{"compound": "C4CrMoW2", "space_group": "Pmm2", "system": "Pmm2 order with 44% unlike pairs", "method": "WC", "DOS near EF (about ±0.4 eV) [states/eV per atom]": 0.247}
{"compound": "Au2BiSn", "space_group": "P-6m2", "method": "LDA", "remark": "doubtful", "avg. Fermi velocity vF [10⁵ m/s]": 8.129}